Computed values

Compound; Space group; Functional; Result
AlScO3; C2/m, no. 12; SevenNet-l3i5 (machine-learned potential); frequency of the highest optical mode at Γ in the computed cell 752.1 1/cm
zinc-blende SiGe; F-43m, no. 216; GFN1-xTB (tight binding); "frequency of the highest optical mode at Γ in the computed cell 331.9 1/cm; alloy formation energy referenced to the Fd-3m phases of silicon and germanium -50.24 meV atom⁻¹"
InAl3As4; I-42m, no. 121; PET-OMAD-S (machine-learned potential); frequency of the highest optical mode at Γ in the computed cell 357.5 1/cm
zinc-blende CdTe; F-43m; SevenNet-l3i5+D3(BJ) (machine-learned potential); frequency of the highest optical mode at Γ in the computed cell 152.1 1/cm
Li4SO3; P3m1; MACE-MPA-0 (machine-learned potential); frequency of the highest optical mode at Γ in the computed cell 740.0 1/cm
MgZnO2; P4/mmm; PBEsol; "frequency of the highest optical mode at Γ in the computed cell 498.6 1/cm; mixing energy relative to MgO and ZnO in the Fm-3m structure -8.209 meV atom⁻¹"
In3GaN4; P-43m, no. 215; PBEsol; "frequency of the highest optical mode at Γ in the computed cell 596.0 1/cm; mixing energy relative to InN and GaN in the F-43m structure 30.02 meV atom⁻¹"
Cs2AgInCl4F2; I4/mmm, no. 139; PET-MAD-S 1.6 (machine-learned potential); frequency of the highest optical mode at Γ in the computed cell 459.1 1/cm
GaSc3B2N6; Cm; PET-OMAD-S+D3(BJ) (machine-learned potential); frequency of the highest optical mode at Γ in the computed cell 1016 1/cm
SrPbZrTiO6; I-4, no. 82; PBE; frequency of the highest optical mode at Γ in the computed cell 770.8 1/cm
rock-salt InN; Fm-3m, no. 225; r2SCAN; frequency of the highest optical mode at Γ in the computed cell 501.7 1/cm
VSnO4; I4_1md, no. 109; CHGNet 0.3.0 (machine-learned potential); "frequency of the highest optical mode at Γ in the computed cell 662.4 1/cm; mixing energy relative to VO2 and SnO2 in the P42/mnm structure -10.57 meV atom⁻¹"
BaSrCl4; P4/mmm, no. 123; PBEsol; "frequency of the highest optical mode at Γ in the computed cell 202.7 1/cm; mixing energy relative to SrCl2 and BaCl2 in the Fm-3m structure 6.791 meV atom⁻¹"
K2TeCl6; Fm-3m, no. 225; PBE; frequency of the highest optical mode at Γ in the computed cell 284.1 1/cm
elpasolite Cs2NaScF6; -; SevenNet-l3i5+D3(BJ) (machine-learned potential); frequency of the highest optical mode at Γ in the computed cell 465.7 1/cm
Cd4TeSe3; P-43m, no. 215; BLYP; "frequency of the highest optical mode at Γ in the computed cell 164.1 1/cm; mixing energy relative to CdTe and CdSe in the F-43m structure 12.33 meV atom⁻¹"
InSbGaAl2As5; Cm, no. 8; PET-MAD-S 1.6 (machine-learned potential); frequency of the highest optical mode at Γ in the computed cell 375.5 1/cm
α-cristobalite GeO2; P4_12_12, no. 92; PBEsol; frequency of the highest optical mode at Γ in the computed cell 907.8 1/cm
Ge5C3; P-43m, no. 215; PBE; frequency of the highest optical mode at Γ in the computed cell 585.3 1/cm
HfTiNb2O8; C222, no. 21; SevenNet-0 (machine-learned potential); "frequency of the highest optical mode at Γ in the computed cell 611.1 1/cm; mixing energy relative to HfTi3O8 and HfNb3O8 in the C222 structure -4.388 meV atom⁻¹"
TaNbCl8; C2, no. 5; PBE+D3(BJ); "frequency of the highest optical mode at Γ in the computed cell 382.6 1/cm; mixing energy relative to NbCl4 and TaCl4 in the C2/m structure -2.918 meV atom⁻¹"
Pb4TeS3; Pm-3m; PBE; frequency of the highest optical mode at Γ in the computed cell 106.9 1/cm
SnPb3S4; Pm-3m, no. 221; MACE-MPA-0 (machine-learned potential); frequency of the highest optical mode at Γ in the computed cell 116.7 1/cm
Sb2S2Te; C2/m; PBE+D3(BJ); frequency of the highest optical mode at Γ in the computed cell 255.6 1/cm